DFT results

Q: What does SevenNet-0 (machine-learned potential) give for ScAlInGaO6 (space group R3)?
A: The volume per atom is 10.9 A^3/atom.

Task: estimate the HSE result for Ta3Al2 (1 0 0) (space group P4/mbm) (17.3 Å thick film).
Answer: calculated Eg 0.00 eV

Task: estimate the GGA-PBEsol result for Sb substituting for Si (next to 2 Si and 6 Zr) in zirconium disilicide (ZrSi2) (space group C2/c) (1-in-20 replacement).
Answer: DOS near EF (about ±0.4 eV) 0.314 states/eV per atom

Q: What does GGA-PBEsol give for Mg3Rh3In (space group R-3m)?
A: The DOS near EF (about ±0.4 eV) is 0.304 states/eV per atom, the G_VRH is 62.47 GPa, the VRH Young's modulus is 158.5 GPa, the elastic modulus C11 is 211.1 GPa, the elastic modulus C12 is 79.38 GPa and the elastic modulus C13 is 68.25 GPa.

Q: What does r²SCAN give for Ag substituting for W in hexagonal tungsten mononitride (space group P-6m2) (1-in-18 replacement)?
A: The DOS near EF (about ±0.4 eV) is 0.382 states/eV per atom.

Task: estimate the HISS result for Br substituting for N in tricobalt nitride (Co3N) (space group P6322) (1-in-6 replacement).
Answer: DOS near EF (about ±0.4 eV) 0.103 states/eV per atom, spin polarization P close to the Fermi level 79.17 %, total magnetization of the cell 36 μ_B and largest atomic spin magnetic moment 2.356 μ_B

Task: estimate the HSE result for Sb substituting for Co in L12 VCo3 (1-in-24 replacement).
Answer: substitution energy 0.20 eV

Task: estimate the DD-RSH-CAM result for ScInZnSe3 (space group P21/m).
Answer: calculated widest gap in the density of states around EF 1.638 eV and calculated HOMO-LUMO gap 1.638 eV

Task: estimate the rVV10 result for a neutral Zr vacancy defect in HfZrS4 (space group C2/c) (36-atom supercell, referenced to the pure elements).
Answer: formation energy E_f 8.04 eV

Q: What does PET-OMat-S (machine-learned potential) give for SrAuP (11-20) (space group P63/mmc) (6.5 Å thick film)?
A: The specific surface energy is 0.75 J/m^2.

Measurements on SiO2 (amorphous) find an ionisation energy of 9.4 eV.
Task: estimate the r²SCAN result for the (0 0 1) face of low cristobalite (silica) (12.3 Å thick film).
Answer: valence band maximum below the vacuum level 8.35 eV

Task: estimate the HISS result for Mg4Co (0 0 1) (space group C2/c) (3.9 Å thick film).
Answer: calculated Eg 0.00 eV